{"compound": "Ca2Ag2In3", "space_group": "C2/m", "method": "DFT (r2SCAN)", "elastic constant C44 [GPa]": 39.0, "elastic constant C55 [GPa]": 21.6, "elastic constant C66 [GPa]": 19.5, "elastic constant C15 [GPa]": 1.8, "elastic constant C25 [GPa]": 3.2, "elastic constant C35 [GPa]": 5.8}
{"compound": "Ca2AgUS5", "space_group": "Cmc2_1", "method": "DFT (r2SCAN)", "formation energy [eV/atom]": -1.68}